Calculated properties

When tetragonal W$_{2}$Sr$_{3}$N$_{6}$ (space group #139) is calculated with r2SCAN, the zz component of the W electric-field-gradient tensor in its principal axis system is 47.1 ×10²¹ V/m² and the tungsten electric field gradient (EFG) asymmetry parameter is 0.00.
We ran r2SCAN+rVV10 on KTh2Se6 (space group Immm) (remark: metallic, and in good metals electrons carry most of the heat) and found that its bulk-to-shear modulus ratio is 1.79, its v$_{l}$ is 3.49 km s⁻¹, its speed of sound (transverse waves) is 1.98 km s⁻¹, its Debye velocity is 2.20 km s⁻¹, its Debye temperature is 214 K and its glass limit of κ$_{lat}$ is 0.44 W m⁻¹ K⁻¹.
We ran r2SCAN on the 57Fe Mössbauer effect in orthorhombic FeNbP (space group #62) and found that its δ(Fe) relative to α-Fe is 0.22 mm/s, its Fe quadrupole splitting is 0.39 mm/s, its zz component of the Fe electric-field-gradient tensor in its principal axis system is 2.07 ×10²¹ V/m² and its iron electric field gradient (EFG) asymmetry parameter is 0.96.
When orthorhombic Zn$_{2}$CuY$_{3}$ (space group #65) is calculated with r2SCAN, the nearest-neighbour Y–Cu distance is 3.00 Å and the nearest-neighbour Y–Zn distance is 3.06 Å.
We ran r2SCAN on hexagonal Sn$_{3}$NiY$_{3}$Ge$_{2}$ (space group #189) and found that its nearest-neighbour Ni–Sn distance is 2.73 Å, its nearest-neighbour Sn–Ge distance is 2.91 Å and its nearest-neighbour Y–Ni distance is 2.97 Å.
We ran r2SCAN on orthorhombic Ga$_{6}$Mg$_{5}$Sc (space group #71) and found that its E$_{form}$ is -0.23 eV per atom.
We ran r2SCAN on LaIr2Ge4 (space group Pnma) and found that its intraband plasma frequency is 2.75 eV, its √⟨v_F²⟩ is 4.42 ×10⁵ m/s, its ρλ is 30.5 ×10⁻¹⁶ Ω m², its ω$_{p}$,min is 1.84 eV, its max. plasma freq. is 3.93 eV and its ρλ along the most favorable axis is 15.6 ×10⁻¹⁶ Ω m².
We ran r2SCAN on orthorhombic In$_{4}$Au$_{3}$Pd$_{4}$ (space group #71) and found that its ε″ (interband, 3 eV) is 8.6 and its ε″ (interband, 5 eV) is 5.9.